{"formula": "ordered Ta0.5Nb2.5In", "sg": "I4/mmm, #139", "xc": "r2SCAN", "wavenumber of the lowest-lying optical phonon at the Brillouin zone centre (negative if imaginary) [cm-1]": 86.42}
{"formula": "ZnSnO3", "sg": "Amm2, #38", "xc": "vdW-DF-cx", "conduction-band effective mass [mₑ]": 0.24}
{"formula": "zinc-blende InP", "sg": "F-43m", "case": "+3.6% shear strain between [110] and [001]", "xc": "GFN1-xTB (tight binding)", "total energy per atom referenced to zero strain [meV/atom]": 3.569, "shearing stress (τ) [GPa]": 1.205}
{"formula": "GaAl3As3Sb", "sg": "P3m1", "xc": "LDA", "E_form [eV per atom]": -0.32}